First-principles data

formula	symmetry	method	remark	E_f [eV/atom]
orthorhombic ruthenium tantalum niobium oxide (Ru₂TaNbO₈)	No. 71	r²SCAN	doubtful: it includes the strain energy of another functional's geometry	-2.11